Simulation summary

Task: estimate the GGA-PBEsol result for a neutral Pt vacancy (5-fold site) in YPt2Si2 (P4/nmm) (30-atom cell).
Answer: density of states N(E) averaged over approximately EF ± 0.4 eV 0.471 states/eV per atom

Q: What does PBE+D3(BJ) give for a sheet of HfPtSSe3 (Pm) (1 layer) (remark: doubtful)?
A: The E_vac − E_VBM is 5.3 eV.

Task: estimate the GGA-PBE result for As substituting for Se in Cd2SeTe (P-4m2) (1 in 8) (remark: doubtful).
Answer: total magnetic moment per cell 0.304 μ_B and largest atomic spin magnetic moment 0.043 μ_B

Q: What does HSE06@PBE give for AlGa4As5 (I-4)?
A: The calculated Eg^dir is 1.442 eV.
In experiments on Al0.2Ga0.8As (alloy, F-43m), the band gap is 1.76 eV (film, low temperature, -400 mV bias, photocurrent onset).